{"compound": "O at the coincidence interface of Cu(111) with O-terminated α-Al2O3(0001)", "system": "one solute atom per 0.72 nm², matched at 13:4 surface cells, rotated by 13.9°, Al2O3 strained by -4.2% and -4.2%", "method": "r2SCAN", "remark": "not checked against measurements; an idealized interface, with no sites tried inside the Al2O3; the host has moments that may be an artifact; the conductor would break within itself first; the fracture surfaces are metastable; the bare oxygen-rich face may have a lower form", "ΔEFS of an interstitial solute, bulk Cu site to Cu fracture surface (negative if bound) [eV]": -2.29}
{"compound": "oxygen vacancy (V_O) close to the interface between amorphous Al₂O₃ and amorphous SiO₂", "system": "at a depth of 5.2 Å in amorphous Al₂O₃ from interface 1, 4-fold coordinated by Al", "method": "HSE06", "remark": "one site in one model; a metastable level; the glass itself may hold the carrier; this method missed its lab check; includes rebonding", "ε_vert(-1→0) − E_VBM(a-Al₂O₃) [eV]": 3.38, "reorganisation energy released in charge state 0 after vertical charge transition from -1 [eV]": 1.95, "ΔQ (0/-1) [amu^½ Å]": 8.7}
{"compound": "TlS", "space_group": "R3̄m", "method": "RPBE", "remark": "without dispersion, so weakly bound layers or chains may lie too far apart", "lattice parameter a (hexagonal setting) [Å]": 4.117, "c-axis length of the hexagonal unit cell [Å]": 22.449}
{"compound": "HfCp2Cl2 adsorbed on bare Co(0001)", "system": "not dissociated, surface concentration 1.19E14 cm-2", "method": "r2SCAN+rVV10", "deformation energy of the surface [eV]": 0.18, "adsorbate preparation energy [eV]": 1.38, "interaction energy of the strained adsorbate and surface in the distortion/interaction analysis [eV]": -3.16, "nonlocal dispersion contribution to the adsorption energy [eV]": -1.08}
{"compound": "Si-I", "system": "S–vacancy pair, net spin moment: 1 μB for charge +1, 0 μB for charge 0", "method": "HISS", "remark": "the spin is unsure; other motions may carry the capture; such barriers missed their lab check, and real ones can be far lower", "Marcus-theory energy barrier to electron capture, initial charge +1 [eV]": 0.02}
{"compound": "hydrogen-terminated diamond (111) surface with one H on each surface C", "system": "band of the antisymmetric Hf-Cl stretch of Cl bonded to Hf (2 modes per cell) at the reacting site after the step C-H* + HfCl4 → C-HfCl3* + HCl, 0.9 nm² supercell", "method": "r2SCAN+rVV10", "remark": "the product may have lower forms", "intensity-weighted band centre (harmonic) [1/cm]": 372}
{"compound": "the gas-phase reaction Zr(OMe)4(PMe3) → Zr(OMe)4 + PMe3", "method": "a collision-limit estimate on PBE0-D3(BJ)", "remark": "not checked against measurements", "log10 of an upper bound on the high-pressure rate constant in s⁻¹ at 200 °C": 12.0, "log10 of an upper bound on the high-pressure rate constant in s⁻¹ at 300 °C": 13.0}
{"compound": "clean Si₀.₅Ge₀.₅(001)-(2×1) strained to Si (−2.0%)", "system": "reaction Si2H6(g) → Si2H5* + H* (dissociative adsorption) at the two atoms of one dimer (bare Si and bare Si), surface cell area 2.36 nm²", "method": "r2SCAN+rVV10", "remark": "one random arrangement of the alloy", "ZPE shift of the forward reaction barrier, from the adsorbed state [eV]": -0.03, "ΔE_ZPE of the TS with respect to the separated reactants [eV]": 0.00, "ZPE correction to the adsorption energy of the unreacted adsorbed state [eV]": 0.03, "ΔZPE of reaction (separated reactants → product) [eV]": 0.04}
{"compound": "dissociative ionization of gaseous CuCl(OH₂) to CuCl⁺ + H₂O + 2e⁻ by electron impact", "method": "r2SCAN-D4//ωB97X-D3(BJ)", "remark": "not checked against measurements", "0 K thermochemical limit for the reaction [eV]": 11.17}
{"compound": "surface reaction Ta(CH₃)Cl₄* + H* → TaCl₄* + CH₄* on the Al-terminated Al₃Ta(110) surface", "method": "harmonic transition-state theory on r2SCAN+rVV10//rev-vdW-DF2", "remark": "the same calculation in rev-vdW-DF2 missed its lab check on barriers; the program warned about an electronic state", "log₁₀(k_−1/s⁻¹), reverse step, per site with θ = 1 for each reacting adsorbate, T = 300 °C": -5.8}
{"compound": "an adlayer of CH3O on Ni/Si-terminated NiSi(010) (axes b < a < c)", "system": "1.16 nm² cell", "method": "optB88-vdW//rev-vdW-DF2", "remark": "not checked against measurements; the surface itself rearranges", "mean formation energy per adsorbate at 8.7 per nm², referenced to CH₄(g), H₂O(g) and H₂(g) [eV]": 0.01, "mean formation energy per adsorbate at 9.5 per nm², referenced to CH₄(g), H₂O(g) and H₂(g) [eV]": 0.15}
{"compound": "InN(112̄0) surface without adsorbates", "system": "reaction Si (adatom) + In (top layer) → Si (top layer) + In (adatom) (an adatom's exchange into the top layer), surface cell area 1.40 nm²", "method": "HSE06-D3(BJ)//r2SCAN+rVV10", "remark": "not checked against measurements", "activation energy [eV]": 0.05, "reverse reaction barrier [eV]": 2.56}
{"compound": "gas-phase reaction B(NEtMe)3 + H2S → B(NEtMe)2(SH) + HNEtMe", "method": "ωB97M(2)//PBE0-D3(BJ)", "remark": "not checked against measurements", "298 K reaction enthalpy [kJ mol⁻¹]": 19.6}
{"compound": "bare C54-TiSi2(001)", "system": "tetrakis(dimethylamido)hafnium adsorbed on a full inhibitor layer of acetic acid (bound by AcOH → C2H3O2* + H*; 3.2 per nm²), 1.57 nm² cell, gas at 10 Pa", "method": "transition-state theory on optB88-vdW//r2SCAN+rVV10", "remark": "not checked against measurements; the slab has a lower form; with estimated vibrations", "log10 of the equilibrium fractional coverage by the intact molecule at 250 °C, ignoring reactions": -5.2}
{"compound": "bare Pt(111) slab", "system": "one impact of a neutral 14.3 eV Xe atom, incidence angle 45° from the surface normal, impact parameters 1.40 and 1.12 Å to two top-layer Pt atoms, slab at 0 K, at peak force on the projectile", "method": "r2SCAN+rVV10 on r2SCAN geometries", "remark": "not checked against measurements; one trajectory, not a mean", "E_pot − E_pot(slab at rest, projectile at ∞) [eV]": 5.05}
{"compound": "gas-phase dissociative electron attachment e⁻ + SiF3(NEtMe) → SiF3⁻ + NEtMe", "method": "PBE0-D3(BJ)//ωB97X-D3(BJ)", "remark": "not checked against measurements", "0 K thermochemical limit for the reaction [eV]": 2.01}